We ran transition-state theory on optB88-vdW//r²SCAN+rVV10 on the reaction MoCl5 → MoCl4* + Cl* at a full inhibitor layer of acetylacetone (enol) (bound by Hacac + OH* → C5H7O2* + H2O; 3.3 per nm²), less one molecule per cell, on OH-terminated amorphous HfO₂ (6.7 OH nm⁻²) (at a gas pressure of 10 Pa, in a 1.19 nm² simulation cell) (remark: not checked against measurements; from a constrained structure, not a true saddle; one patch of a glass that a learned potential made; other bonds change too; the inhibitors move aside, over an unknown barrier; the top may be a constrained point on the way into the layer; with estimated vibrations) and found that its log10 of the reverse rate constant in s⁻¹ at 400 °C is 4.6.
We ran optB88-vdW//r²SCAN+rVV10 on the reaction MoO2Cl2 → MoOCl2* + O* at a full inhibitor layer of (dimethylamino)dimethyl(octyl)silane (bound by SiMe2(nOct)(NMe2) → SiC12H28N* + ½ H2; 2.6 per nm²) on bare Mo(110) surface (1.54 nm² supercell) (remark: not checked against measurements; other bonds change too) and found that its ΔEr for forming the adsorbed products from the non-interacting reactants is -3.43 eV.
We ran r²SCAN+rVV10 on tricarbonyl(trimethylenemethane)ruthenium adsorbed on a full inhibitor layer of p-toluidine (bound by toluidine → C7H8N* + ½ H2; 5.6 per nm²), less one molecule per cell, on TiN (100), bare (1.78 nm² supercell) (remark: its electronic state is in doubt) and found that its nearest-neighbour distance from the molecule's C to inhibitor H is 2.51 Å, its height of the precursor Ru atom above the topmost heavy atom of the undisturbed layer is 3.1 Å and its net charge of the adsorbed molecule by Bader charge analysis is 0.00 e.
We ran rev-vdW-DF2//r²SCAN+rVV10 on W(CO)6 adsorbed on a full inhibitor layer of (dimethylamino)trimethylsilane (bound by SiMe3(NMe2) → SiC5H14N* + ½ H2; 2.0 per nm²) on bare W(110) surface (1.48 nm² supercell) (remark: not checked against measurements) and found that its molecular E_ads, negative for exothermic adsorption is -0.38 eV.
When the reaction Mo(NtBu)2(NMe2)* + H2 → MoH(NtBu)2* + HNMe2 on hydroxylated monoclinic ZrO2(-111), with 4.5 bridging OH per nm², carrying the product of O-H* + Mo(NtBu)2(NMe2)2 → O-Mo(NtBu)2(NMe2)* + HNMe2 (at a gas pressure of 10 Pa, in a 1.33 nm² simulation cell) is calculated with transition-state theory on ωB97M-V//r²SCAN+rVV10 (remark: not checked against measurements), the Arrhenius activation energy for reaction from the adsorbed state (250 °C) is 1.95 eV, the log10 k_fwd (k_fwd in s⁻¹, adsorbed reactant) at 250 °C is -8.2, the log10 of the reverse rate constant in s⁻¹ at 250 °C is -5.5, the Arrhenius activation energy for product desorption into the gas phase at 250 °C is 0.85 eV, the log10 of the desorption rate constant of the gaseous product in s⁻¹ at 250 °C is 9.5 and the log10 of the reactive uptake coefficient at 250 °C is -21.0.
When the reaction SiCl4 → SiCl3* + Cl* (with one of the surface's OH pulled off it and onto the Si in the product's settled form, so that the unit has no bond to the surface) on amorphous Al2O3 with 7.2 OH per nm² (1.11 nm² cell) is calculated with HSE06-D3(BJ)//r²SCAN+rVV10 (remark: not checked against measurements; a product has no bond to the surface, and might desorb; one patch of a glass that a learned potential made; other bonds change too; the slab has a lower form), the reaction energy from the separated reactants to the adsorbed products, with the surface annealed is -1.36 eV.
We ran optB88-vdW//r²SCAN+rVV10 on bis(ethylcyclopentadienyl)ruthenium adsorbed on a full inhibitor layer of octylphosphonic acid (bound by OctPO3H2 + OH* → PC8H18O3* + H2O; 4.1 per nm²), less one molecule per cell, on amorphous SiO2 with 4.1 OH per nm² (1.45 nm² cell) (remark: not checked against measurements; one patch of a glass that a learned potential made; the reference layer relaxed to a lower form; the slab has a lower form) and found that its molecular E_ads, negative for exothermic adsorption is -1.01 eV.
When the reaction C4H10O3P* + H2O → BuPO3H2 + OH* at a full inhibitor layer of butylphosphonic acid (bound by BuPO3H2 → PC4H10O3* + ½ H2; 5.2 per nm²) on distorted cubic TaN(100), bare (1.54 nm² supercell) is calculated with optB88-vdW//r²SCAN+rVV10 (remark: r2SCAN+rVV10 missed its lab check on layers' densities and losses; the ideal slab's distortion is peculiar to this cell; the reference surface relaxed to a lower form), the activation barrier from the adsorbed state is 0.41 eV and the ETS − E(separated reactants) is 0.27 eV.
When the reaction C4H11O3Si* + H2O → Si(nBu)(OH)3 + OH* at a full inhibitor layer of butyltrihydroxysilane (bound by Si(nBu)(OH)3 + NH2* → SiC4H11O3* + NH3; 3.4 per nm²) on non-crystalline Si₃N₄ with 4.3 surface NH₂ and 4.3 surface NH per square nanometer (1.16 nm² supercell) is calculated with HSE06-D3(BJ)//r²SCAN+rVV10 (remark: r2SCAN+rVV10 missed its lab check on layers' densities and losses; its edge-sharing tetrahedra may be unusually reactive; one patch of a glass that a learned potential made; the slab has a lower form), the activation barrier from the adsorbed state is 1.83 eV, the ETS − E(separated reactants) is 1.36 eV, the ΔEr for forming the adsorbed products from the non-interacting reactants is 0.20 eV, the reaction energy including product desorption, relative to the separated reactants is 1.43 eV and the reaction energy for desorption of the gaseous product is 1.23 eV.
When dicobalt hexacarbonyl tert-butylacetylene adsorbed on a full inhibitor layer of (dimethylamino)trimethylsilane (bound by SiMe3(NMe2) → SiC5H14N* + ½ H2; 1.9 per nm²), less one molecule per cell, on bare Ru(0001) surface (1.57 nm² supercell) is calculated with transition-state theory on r²SCAN+rVV10 (remark: not checked against measurements; with estimated vibrations), the Arrhenius activation energy of molecular desorption at 250 °C is 7.84 eV, the log10 of the pre-exponential for desorption of the adsorbed molecule without reaction, in s⁻¹, at 250 °C is 22.6, the common logarithm of k_des in s⁻¹ for the molecularly adsorbed species leaving intact at 150 °C is -70.7, the common logarithm of k_des in s⁻¹ for the molecularly adsorbed species leaving intact at 250 °C is -52.9 and the common logarithm of k_des in s⁻¹ for the molecularly adsorbed species leaving intact at 350 °C is -40.8.
When the reaction Ru(tmm)(CO)3 → Ru(tmm)(CO)2* + CO* (Ru(tmm)(CO)3 = tricarbonyl(trimethylenemethane)ruthenium) at a full inhibitor layer of pyridine (bound by pyridine → C5H4N* + ½ H2; 4.2 per nm²) on bare Pt(111) surface (at a gas pressure of 10 Pa, in a 1.67 nm² simulation cell) is calculated with transition-state theory on r²SCAN+rVV10 (remark: not checked against measurements; an unconfirmed saddle; with estimated vibrations), the log10(ν / s⁻¹) of the reaction out of the adsorbed state at 250 °C is 11.8 and the log10 k_fwd (k_fwd in s⁻¹, adsorbed reactant) at 250 °C is -5.9.
We ran optB88-vdW//r²SCAN+rVV10 on the reaction [C2H3O2]* + MoO2Cl2 → Cl* + [C2H3O2]MoO2Cl* at a full inhibitor layer of acetic acid (bound by AcOH + OH* → C2H3O2* + H2O; 4.1 per nm²) on amorphous MoO₃ with 4.1 OH/nm² (model of the native oxide on Mo) (1.46 nm² supercell) (remark: not checked against measurements; one patch of a glass that a learned potential made; the reference layer relaxed to a lower form) and found that its ΔEr for forming the adsorbed products from the non-interacting reactants is -0.81 eV.
When the reaction [C5H14NSi]* + MoO2Cl2 → Cl* + [C5H14NSi]MoO2Cl* at a full inhibitor layer of (dimethylamino)trimethylsilane (bound by SiMe3(NMe2) → SiC5H14N* + ½ H2; 1.9 per nm²) on bare Ir(111) surface (1.59 nm² supercell) is calculated with r²SCAN+rVV10 (remark: an unconfirmed saddle), the q_Bader of the reacting Ir atom at the transition state is -0.04 e, the q_Bader of the reacting N atom at the transition state is -1.43 e, the q_Bader of the reacting Mo atom at the transition state is 2.32 e and the q_Bader of the reacting Cl atom at the transition state is -0.53 e.
When the reaction O-H* + Hf(NMe2)4 → O-Hf(NMe2)3* + HNMe2 (Hf(NMe2)4 = tetrakis(dimethylamido)hafnium) at a full inhibitor layer of butanethiol (bound by BuSH + OH* → C4H9S* + H2O; 5.8 per nm²) on hydroxylated (0001) surface of hexagonal La₂O₃ with 10.0 OH groups per nm² (at a gas pressure of 10 Pa, in a 1.20 nm² simulation cell) is calculated with transition-state theory on ωB97M-V//r²SCAN+rVV10 (remark: not checked against measurements; from a constrained structure, not a true saddle; the slab has a lower form; the surface has many forms, and lower ones may exist; with estimated vibrations), the log10 k_fwd (k_fwd in s⁻¹, adsorbed reactant) at 250 °C is -95.6.
When MoCl5 adsorbed on a full inhibitor layer of butanethiol (bound by BuSH → C4H9S* + ½ H2; 5.9 per nm²), less one molecule per cell, on bare Cu(100) (1.01 nm² cell, gas at 10 Pa) is calculated with transition-state theory on optB88-vdW//r²SCAN+rVV10 (remark: not checked against measurements; it binds more strongly between the inhibitors; the adsorbed precursor is ionized, so this holds only at about one per cell; the reference layer relaxed to a lower form; with estimated vibrations), the log10 θeq of the intact molecule at 400 °C, neglecting reactions is -0.5.
We ran transition-state theory on optB88-vdW//r²SCAN+rVV10 on H2 adsorbed on wurtzite CoO(0001) with 5.7 bridging OH per nm² (a model of cobalt's native oxide), carrying the product of RuCp2 → C10H9Ru* + H* (by C-H scission, and then H2O leaves to the gas, taking the surface's OH with it) (1.40 nm² supercell) (remark: not checked against measurements; the precursor's own reaction is doubtful; this method nearly closes the oxide's gap) and found that its Arrhenius activation energy of molecular desorption at 250 °C is 0.01 eV, its common logarithm of k_des in s⁻¹ for the molecularly adsorbed species leaving intact at 150 °C is 12.9, its common logarithm of k_des in s⁻¹ for the molecularly adsorbed species leaving intact at 250 °C is 13.0, its common logarithm of k_des in s⁻¹ for the molecularly adsorbed species leaving intact at 350 °C is 13.0 and its common logarithm of k_des in s⁻¹ for the molecularly adsorbed species leaving intact at 450 °C is 13.0.
When MoO2Cl2 adsorbed on a full inhibitor layer of bis(dimethylamino)dimethylsilane (bound by SiMe2(NMe2)2 → SiC4H12N* + C2H6N*; 1.3 per nm²) on bare (001) face of TiSi₂ in the C54 structure (Strukturbericht notation) (1.57 nm² supercell) is calculated with r²SCAN+rVV10 (remark: the slab has a lower form), the closest O···Si contact, O of the molecule to Si of the surface is 1.78 Å, the closest O···Ti contact, O of the molecule to Ti of the surface is 1.89 Å, the closest Mo···Si contact, Mo of the molecule to Si of the surface is 2.34 Å and the height of the precursor Mo atom above the topmost heavy atom of the undisturbed layer is -1.6 Å.
When MoCl5 adsorbed on a full inhibitor layer of (dimethylamino)trimethylsilane (bound by SiMe3(NMe2) + H* → SiC3H9* + C2H7N; 3.3 per nm²) on Si0.5Ge0.5(100), with OH on each dimer's Si and H on its Ge, on alternate sides of the row (1.22 nm² cell) is calculated with r²SCAN+rVV10 (remark: one random arrangement of the alloy), the nearest-neighbour distance from the molecule's Cl to inhibitor H is 2.69 Å and the height of the precursor Mo atom above the topmost heavy atom of the undisturbed layer is 2.8 Å.